Simulation summary

According to r²SCAN, LaIrGa2Al4 (space group P4/mmm) has an electric field gradient V_zz at Ir of 7.52 ×10²¹ V/m² and an asymmetry parameter of the electric field gradient at Ir of 0.00. According to r²SCAN with spin–orbit coupling, holes in Sn2Sb2Te4S (space group P-3m1) (remark: The undoped crystal's own electrons and holes change the coefficient by 10 μV/K or more up to 10¹⁸ per cm³ at 300 K, up to 10¹⁹ at 600 K and up to 10²⁰ at 900 K, and the second set's often at heavier doping and lower temperature too. Those values hang on the gap, and on giving electrons and holes the same relaxation time. r2SCAN usually makes a gap too narrow. HSE06 gives these bands a gap of 0.11 eV) has a maximum power factor divided by relaxation time at room temperature with a Seebeck coefficient magnitude of at least 100 μV/K of 19 ×10¹⁰ W/(m K² s). According to r²SCAN with spin–orbit coupling, Mo2Cr (space group Cmcm) has an orbital moment μ_L of Cr for b-axis magnetisation of -0.004 Bohr magnetons and a μ_orb of Cr (spins ∥ a) of -0.005 Bohr magnetons. According to r²SCAN with spin–orbit coupling, Sc2CoCu (space group P4/mmm) has an orbital moment per Sc atom (M ∥ c) of -0.006 Bohr magnetons.